When a C atom (in C6O5W; bonded to W, and to N of the surface) of reacted W(CO)6 (split into C6O5W (on Al and N) and O (on Al)) on AlN(101̄0) (clean surface) (surface coverage 1.08 nm⁻²) is calculated with r2SCAN on r2SCAN+rVV10 geometries (remark: other products may be lower), the Bader charge of C (ground state) is 0.64 e.
When a C atom (bonded to 3 H and N; one of 2 alike) of intact adsorbed SiH3(NMe2) on clean (110) surface of molybdenum (surface coverage 0.89 nm⁻²) is calculated with r2SCAN on r2SCAN+rVV10 geometries (remark: at best metastable, as a reacted form is lower), the Bader charge of C (ground state) is 0.32 e, the Bader charge of C (with the core hole, counting its charge) is -0.79 e and the adsorbate's gain of Bader electrons with the core hole (which overstates the charge transfer) is 0.52.
When a C atom (in C5H5; bonded to H and 2 C, and to W of the surface; C-C 1.47 to 1.48 Å, C-surface W 2.36 Å; one of 2 alike) of the adsorbed product of the step CoCp2 → Co(C5H5)* + C5H5* on clean (110) surface of tungsten (surface coverage 0.88 nm⁻²) is calculated with r2SCAN on r2SCAN+rVV10 geometries (remark: the product may have lower forms), the Bader charge of C (ground state) is -0.31 e, the Bader charge of C (with the core hole, counting its charge) is -1.23 e, the adsorbate's gain of Bader electrons with the core hole (which overstates the charge transfer) is 0.88 and the range of the initial-state C 1s shifts over the like atoms (highest less lowest) is 0.24 eV.
We ran r2SCAN on an excess carbon atom in a-Al₆₀Ti₄₀ (in one cell, at the most stable site, with nearby atoms Ti 2.03, Ti 2.04, Al 2.07, Ti 2.12, Ti 2.18, Ti 2.18 Å away) (remark: a learned potential made the glass) and found that its Bader charge of C is -2.34 e, its rough partial volume of C is 5.1 Å³, its change in the cell's magnetic moment on adding C is 1.13 μB and its largest displacement of a host atom (one of Ti) is 0.32 Å.
We ran r2SCAN on r2SCAN+rVV10 geometries on a C atom (in C3H9ClSbSiTe; bonded to 3 H and Si; one of 3 alike) of the adsorbed product of the step O-SbCl2* + Te(SiMe3)2 → O-SbCl(Te(SiMe3))* + SiMe3Cl (earlier: SbCl3 binds at O-H and loses Cl as HCl) on (101) surface of α-cristobalite SiO₂ with a single-silanol density of 4.9 nm⁻² (surface coverage 0.61 nm⁻²) (remark: the product may have lower forms; less sure, as electrons probably drifted into a level that the hole pulls down) and found that its Bader charge of C (with the core hole, counting its charge) is -1.41 e and its adsorbate's gain of Bader electrons with the core hole (which overstates the charge transfer) is 0.09.
We ran r2SCAN on r2SCAN+rVV10 geometries on a C atom (bonded to 3 H and N; one of 4 alike) of intact adsorbed Hf(NEtMe)4 on clean NiSi(010) slab (Miller indices referred to the Pnma cell with b shortest) (surface coverage 0.44 nm⁻²) (remark: the thin slab distorts; the surface is metastable, as it has a lower form; a charge-transfer final state, so the main line may lie higher) and found that its Bader charge of C (with the core hole, counting its charge) is -0.77 e and its adsorbate's gain of Bader electrons with the core hole (which overstates the charge transfer) is 0.54.
When one C atom captured by the Zr monovacancy in ZrSi₂ in Cmcm (C adjacent to 3 Si and 1 Zr) is calculated with r2SCAN, the Bader charge of C is -2.49 e and the Bader volume of C is 15.7 Å³.
We ran r2SCAN on r2SCAN+rVV10 geometries on a C atom (bonded to F and 2 C, and to N of the surface) of intact adsorbed hexafluorobutadiene on clean β-Si₃N₄(0001) slab (surface coverage 0.67 nm⁻²) (remark: the surface is metastable, as it has a lower form; at best metastable, as a reacted form is lower) and found that its Bader charge of C (ground state) is 1.08 e, its Bader charge of C (with the core hole, counting its charge) is 0.01 e and its adsorbate's gain of Bader electrons with the core hole (which overstates the charge transfer) is 0.77.
We ran r2SCAN on r2SCAN+rVV10 geometries on a C atom (in C16H40N4Ta, which has no bond to the surface; bonded to 2 H, N and C; one of 6 alike) of reacted Ta(NtBu)(NEt2)3 (turned into C16H40N4Ta (with H from the slab, with no bond to the surface)) on Ru(0001), with a full layer of H in fcc hollows (coverage 0.63 per nm²) (remark: other products may be lower; the hole is probably overscreened in this small cell; a charge-transfer final state, so the main line may lie higher) and found that its Bader charge of C (with the core hole, counting its charge) is -0.76 e and its adsorbate's gain of Bader electrons with the core hole (which overstates the charge transfer) is 0.48.
We ran r2SCAN on r2SCAN+rVV10 geometries on a C atom (in a molecule with no bond to the surface; bonded to 2 H, N and C) of intact adsorbed BuNH2 on hydroxylated α-Al2O3(0001), with 15.3 bridging OH per nm² (coverage 0.73 per nm²) and found that its Bader charge of C (ground state) is 0.42 e, its Bader charge of C (with the core hole, counting its charge) is -0.75 e and its adsorbate's gain of Bader electrons with the core hole (which overstates the charge transfer) is 0.08.
We ran r2SCAN on r2SCAN+rVV10 geometries on a C atom (in CH3; bonded to 3 H, and to In of the surface) of the adsorbed product of the step InMe3 → InMe2* + Me* on InP(110) (clean surface) (surface coverage 0.68 nm⁻²) (remark: the product may have lower forms) and found that its Bader charge of C (ground state) is -0.32 e, its Bader charge of C (with the core hole, counting its charge) is -1.23 e and its adsorbate's gain of Bader electrons with the core hole (which overstates the charge transfer) is 0.42.
We ran r2SCAN on r2SCAN+rVV10 geometries on a C atom (in C2H4; bonded to 2 H and C, and to Si of the surface; one of 2 alike) of reacted C2H4 (inserted into a surface Si-Si bond) on dimerized Si(100) (2×1) fully covered by NH₂/H pairs, one per dimer, with the NH₂ groups in line along one side of the row (surface coverage 0.85 nm⁻²) (remark: other products may be lower) and found that its Bader charge of C (ground state) is -0.69 e, its Bader charge of C (with the core hole, counting its charge) is -1.32 e, its adsorbate's gain of Bader electrons with the core hole (which overstates the charge transfer) is 0.38 and its range of the initial-state C 1s shifts over the like atoms (highest less lowest) is 0.07 eV.
When a C atom (bonded to 2 O and C, and to O of the surface) of intact adsorbed acetic acid on hydroxylated (0001) slab of hexagonal La₂O₃ (OH coverage: 10.0 nm⁻²) (surface coverage 0.83 nm⁻²) is calculated with r2SCAN on r2SCAN+rVV10 geometries (remark: one of several forms of this termination; the surface is metastable, as it has a lower form; at best metastable, as a reacted form is lower; a bond of the surface opens), the Bader charge of C (ground state) is 1.64 e.
We ran r2SCAN on r2SCAN+rVV10 geometries on a C atom (bonded to 2 H and 2 C; one of 2 alike) of intact adsorbed BuPO3H2 on OH-terminated anatase TiO₂(001) (4.7 terminal OH nm⁻²) (surface coverage 0.78 nm⁻²) (remark: the real surface's full reconstruction is left out) and found that its Bader charge of C (ground state) is 0.08 e, its Bader charge of C (with the core hole, counting its charge) is -1.07 e, its adsorbate's gain of Bader electrons with the core hole (which overstates the charge transfer) is 0.08 and its range of the initial-state C 1s shifts over the like atoms (highest less lowest) is 0.21 eV.
When a C atom (in C5CrO5; bonded to O and Cr; C-O 1.14 Å, C-Cr 1.93 Å; one of 4 alike) of the adsorbed product of the step Cr(CO)6 → Cr(CO)5* + CO on surface-hydroxylated m-HfO₂(1̄11) (2.3 OH_t and 2.3 OH_br per nm²) (surface coverage 0.76 nm⁻²) is calculated with r2SCAN on r2SCAN+rVV10 geometries (remark: the product may have lower forms), the Bader charge of C (ground state) is 0.96 e and the range of the initial-state C 1s shifts over the like atoms (highest less lowest) is 0.13 eV.
We ran r2SCAN on r2SCAN+rVV10 geometries on a C atom (bonded to 3 H and In, and to Ta of the surface; one of 2 alike) of intact adsorbed InMe3 on clean, distorted cubic TaN(100) surface (surface coverage 0.65 nm⁻²) (remark: the thin slab distorts; the surface is metastable, as it has a lower form; at best metastable, as a reacted form is lower) and found that its Bader charge of C (ground state) is -0.51 e, its Bader charge of C (with the core hole, counting its charge) is -1.24 e and its adsorbate's gain of Bader electrons with the core hole (which overstates the charge transfer) is 0.42.
We ran r2SCAN on interstitial C in TiB2 in P6/mmm (another low site, C next to 4 B and 2 Ti, 1.54 Å from the nearest ideal Ti site) and found that its Bader charge of C is -1.74 e and its Bader volume of C is 8.9 Å³.
We ran r2SCAN on r2SCAN+rVV10 geometries on a C atom (in C5H5; bonded to H and 2 C; C-C 1.41 to 1.45 Å; one of 2 alike) of the adsorbed product of the step MgCp2 → Mg(C5H5)* + C5H5* on bare Ge(100) slab with p(2×2) dimer buckling (surface coverage 0.78 nm⁻²) (remark: the product may have lower forms) and found that its Bader charge of C (ground state) is -0.19 e, its Bader charge of C (with the core hole, counting its charge) is -1.27 e, its adsorbate's gain of Bader electrons with the core hole (which overstates the charge transfer) is 0.43 and its range of the initial-state C 1s shifts over the like atoms (highest less lowest) is 0.16 eV.
We ran r2SCAN on a pair made of a C-on-B substitution and an Al-on-B substitution in h-BN in P6₃/mmc (at the measured lattice, charge -1, atom: C with 3 N at 1.31 to 1.41 Å, part of the defect) and found that its Bader charge of C (ground state) is 1.61 e.
When a C atom (in C8H25HfN4; bonded to 3 H and N; one of 8 alike) of reacted Hf(NMe2)4 (turned into C8H25HfN4 (with H from the slab, on F)) on GaN(10-10), with one F on each top Ga and one H on each top N (surface coverage 1.01 nm⁻²) is calculated with r2SCAN on r2SCAN+rVV10 geometries (remark: other products may be lower), the Bader charge of C (ground state) is 0.35 e, the Bader charge of C (with the core hole, counting its charge) is -0.75 e, the adsorbate's gain of Bader electrons with the core hole (which overstates the charge transfer) is 0.09 and the range of the initial-state C 1s shifts over the like atoms (highest less lowest) is 0.76 eV.